First-principles data

r2SCAN gives orthorhombic CsTaTeO6 (Imma) a formation energy per atom of -2.17 eV atom⁻¹.
r2SCAN predicts that tetragonal BaPtC2 (P4/mmm) has a formation energy per atom of -0.34 eV atom⁻¹.